Simulation summary

hybrid DFT (HSE06) gives Sn on Hf's site next to a vacancy of O in monoclinic HfO2 (P21/c) (on the O site with 3 Hf neighbours at a mean 2.08 Å, net spin 0 μB at charge +2 and 1 μB at charge +1, in a metastable form at charge +2) (remark: one charge is never the lowest (negative U); the host also self-traps holes; such values missed their lab check) a free-to-bound emission linewidth at 0 K (hole capture in charge state +1) of 0.54 eV.
hybrid DFT (HSE06) predicts that a carbon interstitial defect (C_{i}) in β-N4Si3 (P63/m, hexagonal) (net magnetization 1 μB (q = -1), 0 μB (q = -2), metastable geometry for q = -1) (remark: such values missed their lab check) has a free-to-bound emission linewidth at 0 K (electron capture in charge state -1) of 0.44 eV and a free-to-bound emission linewidth at 0 K (hole capture in charge state -2) of 0.61 eV.
HISS gives a selenium-for-carbon substitution (Se_{C}) in 4H-CSi (h configuration on the C sublattice, M(q = +1) = 1 μ_B, M(q = 0) = 0 μ_B) (remark: such values missed their lab check) a free-to-bound emission linewidth at 0 K (hole capture in charge state 0) of 0.53 eV.